Q: What does DD-r2SCANH give for LaSH (P6̄m2, #187)?
A: The calculated smallest direct gap is 3.705 eV.

Task: estimate the HSE12 result for SrSn₃Ti₄O₁₂ (Amm2, #38).
Answer: calculated smallest direct gap 2.737 eV

Task: estimate the DFT-HSE06 result for Hf₂NbVO₈F₂ (Cm, #8) (at 2 GPa).
Answer: calculated smallest direct gap 4.682 eV

Task: estimate the r2SCAN+rVV10 result for Pb₃CdSSe₃ (Imm2, #44) (-1% uniaxial strain along [100]).
Answer: calculated smallest direct gap 1.382 eV

Q: What does DFT-r2SCAN give for AgBC4N4 (P-43m) (+1.6% biaxial strain in the (001) plane)?
A: The calculated smallest direct gap is 4.552 eV.

Q: What does sX-LDA give for LiCa₂AlSe₄ (I4̄, #82)?
A: The calculated smallest direct gap is 3.606 eV and the hole mass (harmonic mean over directions) is 1.717 m_e.

Task: estimate the DFT-r2SCAN result for β-silver aluminate.
Answer: calculated smallest direct gap 1.459 eV

Task: estimate the HSE06+D3(BJ) result for Sb2As2Se3Te3 (R3m) (remark: doubtful).
Answer: calculated smallest direct gap 0.400 eV

Q: What does DFT-HSE06 give for CdPb₄S₅ (I4/mmm, #139) (on the lattice of CdPb4Se5)?
A: The calculated smallest direct gap is 1.750 eV and the hole mass (harmonic mean over directions) is 0.298 m_e.

Task: estimate the GW (G0W0@PBEsol) result for ordered In₀.₆₂₅Ga₀.₃₇₅Se₀.₈₇₅S₀.₁₂₅ (P3m1, #156) (+1.6% biaxial strain in the (0001) plane) (remark: doubtful: a single step from semilocal orbitals may not be sound here).
Answer: calculated smallest direct gap 0.900 eV

Task: estimate the DFT-r2SCAN result for ordered GeSe₀.₂₅Te₀.₇₅ (Pm, #6) (-0.8% uniaxial strain along [100]).
Answer: calculated smallest direct gap 0.496 eV

Q: What does TASK give for Ba₂GeSe₂S₂ (P2₁/m, #11) (on the lattice of Ba2SiSe2S2)?
A: The calculated smallest direct gap is 2.897 eV.

Task: estimate the N12-SX result for Ca₃SnF₂ (Cmcm, #63) (at 2 GPa).
Answer: calculated smallest direct gap 1.418 eV

Task: estimate the revM06 result for POF (P21) (+3.6% uniaxial strain along [001]) (remark: doubtful: the cell may not be fully relaxed).
Answer: calculated smallest direct gap 7.430 eV

Task: estimate the evGW@r2SCAN result for LiAs₃O₈ (C2/m, #12).
Answer: calculated smallest direct gap 4.939 eV

Task: estimate the PBE0 result for K2Cd2STeSe (Cm) (+0.75% biaxial strain in the (001) plane).
Answer: calculated smallest direct gap 2.840 eV

Q: What does HSEsol give for chalcopyrite cadmium tin phosphide (I4̄2d, #122) (+1.5% biaxial strain in the (001) plane)?
A: The calculated smallest direct gap is 0.963 eV.
When unstrained CdSnP2 (I-42d) is measured, the band gap is 1.16 eV (300 K, reflectance spectra).

Q: What does DD-PBE0 give for IrSF (P3m1)?
A: The calculated smallest direct gap is 2.834 eV.

Task: estimate the PBEsol+D3(BJ) result for C₁₆H₂₂S₈ (P1̄, #2).
Answer: calculated smallest direct gap 0.871 eV

Q: What does B1WC give for Al3In2As2Sb3 (Cm)?
A: The calculated smallest direct gap is 1.262 eV.

Task: estimate the AM05 result for LuGaB2O6 (R-3).
Answer: calculated smallest direct gap 5.045 eV

Q: What does DFT-HSE06 give for In₂GeCl₆ (P3̄m1, #164)?
A: The calculated smallest direct gap is 2.929 eV.

Q: What does mBEEF give for strontium tungstate (SrWO₄) (P2/c, #13) (+1.5% uniaxial strain along [001])?
A: The calculated smallest direct gap is 3.663 eV.

Task: estimate the HSE06+D3 result for TiSn₃SSe₇ (P3m1, #156) (+1.5% biaxial strain in the (0001) plane, other dimensions held).
Answer: calculated smallest direct gap 1.044 eV, energy relative to the unstrained cell 5.118 meV/atom and mean in-plane stress, positive in tension 2.014 GPa